[DFT-LDA] MoSe₂, two-dimensional crystal: electron affinity = 3.95 eV
[r²SCAN] δ-TiH₂: density of states within about 0.2 eV of the Fermi energy = 0.554 states/eV per atom, average Fermi velocity = 1.958 10⁵ m/s
[GGA-PBE] FeMnPdNi (Pmmm), +2% uniaxial strain along [010]: density of states within about 0.2 eV of the Fermi energy = 1.044 states/eV per atom, average Fermi velocity = 3.053 10⁵ m/s, spin polarization around the Fermi energy = -59.66 %, highest spin moment of any atom = 3.531 μ_B, strain energy = 1.257 meV atom⁻¹, uniaxial stress σ (positive in tension) = 1.739 GPa
[GFN1-xTB (tight binding)] Ga4P3As (Cm), +1.5% uniaxial strain along [010]: strain energy = 1.455 meV atom⁻¹, uniaxial stress σ (positive in tension) = 1.368 GPa
[GGA-PBEsol] Ni₃CoFe₂Mn₂ (P4mm, tetragonal) (remark: doubtful): density of states within about 0.2 eV of the Fermi energy = 1.200 states/eV per atom, spin polarization around the Fermi energy = 23.80 %, highest spin moment of any atom = 2.386 μ_B
[GGA-PBE] TaSe₂, two-dimensional crystal: density of states within about 0.2 eV of the Fermi energy = 0.811 states/eV per atom, mean 2D Young's modulus = 86.24 N/m
[GGA-PBE] SnTi₃Se₈, two-dimensional crystal, strained +2% along both in-plane axes: strain energy = 6.389 meV atom⁻¹, avg. in-plane σ_2D (tension > 0) = 1.319 N/m
[SCAN] CsCl-type PdCa (Pm-3m, cubic): compression modulus = 71 GPa
[PET-OMat-S (machine-learned potential)] Au3In2 (P-3m1), +1% uniaxial strain along [11-20]: volume = 22.0 Å³ per atom
[WC] ordered Sc₀.₅Al₀.₅N (P4/mmm, tetragonal), +2% (001) biaxial strain: calculated minimum direct energy gap = 0.641 eV
[GGA-PBEsol] InGaAlP3 (P3m1), +2% biaxial strain in the (0001) plane: softest optical mode frequency at q = 0 (negative if unstable) = 57.54 cm^-1
[SCAN] Sb₂S₃, two-dimensional crystal, strained +1% along both in-plane axes: strain energy = 1.246 meV atom⁻¹, avg. in-plane σ_2D (tension > 0) = 1.062 N/m